Calculations on the (010) surface of WMoGeSi3 in Amm2 (6.8 Å film) with DFT-PBEsol yield a vacuum work function of 4.35 eV.